DFT results

Q: What does HISS give for Si(i) in Si (elemental silicon) (net magnetization 1 μB (q = +1), 0 μB (q = 0), metastable geometry for q = +1) (remark: one charge is never the lowest (negative U))?
A: The mass-weighted structural difference ΔQ = (Σ m_i ΔR_i²)^½ between charge states +1 and 0 is 4.86 amu^½ Å and the max. atomic displacement, +1/0 is 0.73 Å.

Q: What does r2SCAN on HSE06 geometries give for a Ba(Hf)-Nb(Hf) pair in monoclinic hafnium(IV) oxide (charge 0, spin 1/2, about C1 symmetry, nucleus: O with 2 Hf at 2.00 to 2.06 Å, 1 O at 2.04 Å and 1 Ba at 2.45 Å, 2.04 Å from the atom with the most spin) (remark: this charge is never the stable one)?
A: The C_Q(¹⁷O) is -5.86 MHz and the net unpaired spin inside the atomic Voronoi polyhedron is 0.415 electrons.

Task: estimate the r2SCAN result for an O vacancy with added H and F near the interface of amorphous Al2O3 on β-Ga2O3(-201) (a-Al2O3 side of interface 1, d = 1.1 Å) (remark: one site in one model; its depth differs with its charge; not checked against measurements).
Answer: binding energy (positive if bound) relative to a free H atom and a free F atom (Fermi level at the CBM of β-Ga2O3) 8.89 eV

Q: What does harmonic transition-state theory on rev-vdW-DF2 give for the surface reaction NiCl2(a) → NiCl(a) + Cl(a) on the Si termination of NiSi2(111) in the presence of 15.6 preadsorbed Si atoms per nm² (cell cross-section 1.15 nm^2) (remark: this method missed its lab check on clean surfaces' barriers; an adsorbed state may be short-lived)?
A: The log10 of the reverse rate constant in s⁻¹ at 300 °C, per site at unit coverages is 8.9.

Q: What does DD-r2SCAN give for Co(Al) in rhombohedral perovskite lanthanum aluminium oxide (net magnetization 2 μB (q = 0), 3 μB (q = -1), metastable geometry for q = 0) (remark: a lower electronic state was found)?
A: The ε(−1/0) − E_v is 2.32 eV and the E_c − ε(−1/0) is 3.93 eV.

Q: What does r2SCAN give for O on N's site next to interstitial F in wurtzite GaN in P63mc (charge 0, Cs symmetry, local vibrational mode: the 3rd highest of 5, mainly a stretch of Ga-F, in a phonon gap) (remark: its lab check passed, but had no case like this)?
A: The harmonic wavenumber shift Δν on substituting ¹⁸O for ¹⁶O at the defect's oxygen site is -0.8 1/cm.

Task: estimate the ωB97M-V with measured sublimation enthalpies and rev-vdW-DF2's formation energy of the solid result for the reaction 2 Ru(Me-amd)2(CO)2(g) + 3 SiH4(g) → Ru2Si3(s) + 4 CH3NCCH2(g) + 2 C2H4(g) + 4 CO(g) + 4 H2(g) + 4 NH3(g) (Me-amd: N,N'-dimethylacetamidinate) (remark: this method missed its lab check).
Answer: ΔH_r at 298 K 3.31 eV

Q: What does r2SCAN+rVV10//rev-vdW-DF2 give for PtO(CH2CHCH2) adsorbed on the Pt(111) surface (remark: the same calculation in rev-vdW-DF2 missed its lab check)?
A: The formation energy referenced to solid Pt and gas-phase CH4, H2O and H2 is 4.12 eV.

Q: What does LAK on r2SCAN geometries give for the F-43m SiGe host with manganese incorporated at 1.56% of the germanium lattice positions (3.7×10²⁰ cm⁻³) (ordered-alloy model without spin-orbit coupling, periodic arrangement of neutral dopant atoms, undoped bulk r2SCAN cell dimensions) (remark: not checked against measurements; its carriers are neither clearly free nor bound)?
A: The ΔE on doping of the lowest split CBM level (minority spin) is -0.044 eV, the spectral weight of the lowest component of the split conduction band minimum in the minority-spin channel is 83 %, the change in energy with doping of the next-to-lowest level split from the bottom of the conduction band, for minority spin is 0.362 eV and the 2nd-lowest E_c sublevel spectral weight (minority spin) is 10 %.

Task: estimate the r2SCAN result for zinc blende ZnO with Co on 8.33% of the cation sites (stress-free, one quasi-random Zn44Co4O48 cell) (remark: the same calculation in HSE06 missed its lab check; an electronic state is unsure; a structure has almost no gap, so the k-mesh may be too coarse).
Answer: calculated energy gap (counting any defect levels) 0.03 eV

Task: estimate the PBEsol on HSE06 geometries result for a V(O)-V(Si) pair in zircon-type ZrSiO4 (charge -3, spin 1/2, about Cs symmetry, nucleus: Zr with 7 O at 2.00 to 2.36 Å, 3.71 Å from the atom with the most spin) (remark: hardly checked against measurements for such a metal; the orbital term is left out, and may be large; the isotropic part lacks core polarization).
Answer: ⁹¹Zr dipolar hyperfine term T (A∥ = a_iso + 2T) -9.47 MHz

Q: What does HSE06-D3(BJ)//r2SCAN+rVV10 give for the etch step (*Si)2(*SiH)Ge(OH) + H2O(g) + H2O(g) → (*Si)2Ge(OH)2 + *SiH2 + H2O(g) (H2O breaking the Ge-Si dimer bond, with a second H2O as the proton's relay) on H/Si0.5Ge0.5(100)-(2×1) at a coverage of one H on each dimer atom (cleavage of the 2.46 Å bond of the Ge initially coordinated by O at 1.81 Å and Si at 2.40, 2.41 and 2.46 Å, cell area 1.22 nm²) (remark: not checked against measurements; one random arrangement of the alloy)?
A: The coadsorption energy E_coads of both reactant molecules (negative = bound) is -0.90 eV, the relative energy of the separated products (separated reactants = 0) is -0.22 eV, the energy change on forming the adsorbed products from the separated reactants is -0.52 eV and the energy required to desorb the volatile reaction product is 0.30 eV.